Computed values

RPBE ΔSCF on r²SCAN+rVV10 geometries gives a surface Ru atom (bonded to 9 Ru, and to 2 C of the adsorbate; 0.1 Å above the adsorbate-free surface's top heavy atom) beside intact adsorbed hexafluoroacetylacetone (enol) on pristine ruthenium (0001) substrate (coverage 0.99 × 10¹⁴ cm⁻²) (remark: its lab check passed, but had no case like this) a core-level Ru 3d5/2 binding energy (from the Fermi level, calibrated to one measured line) of 279.72 eV and a core-level Ru 3d5/2 binding-energy shift (relative to the substrate's own line) of -0.28 eV.